Simulation summary

compound; space group; method; remark; calculated bandgap energy [eV]
monoclinic In3Tl2RbCl6; C2/m, monoclinic; HSE; -; 2.9
LiAc2NbO6; P21/c; HSE; -; 5.1
tetragonal Ga6CuLa; P4/mmm, tetragonal; r²SCAN; -; 0.0
monoclinic Ga5Mg4; C2/m, monoclinic; r²SCAN; -; 0.0
Dy2Zn17; R-3m; r²SCAN; 4f levels left out; 0.0
cubic Cd3CaF8; Pm-3m, cubic; HSE; -; 5.8
elpasolite CrKCs2F6; -; GW (G0W0 from r2SCAN); -; 6.8
alpha-RbN3; -; HSE; -; 5.5
trigonal Np2ScK3O9; P-3m1, trigonal; HSE; -; 3.5
tetragonal Tl2RbFrCl8; I-4, tetragonal; HSE; -; 3.8
hexagonal Ag6La2Ca; P6/mmm, hexagonal; r²SCAN; -; 0.0
cubic SnCoHfLi; F-43m, cubic; HSE; -; 1.6
tetragonal AlNi5Te2; I4/mmm, tetragonal; r2SCAN+rVV10; -; 0.0
orthorhombic SnZn2Ca2; Cmmm, orthorhombic; r²SCAN; -; 0.0
K2HfCl2F4; C2/m; HSE; -; 7.4
Er(BH4)3; Fm-3c; HSE; 4f levels left out; 6.0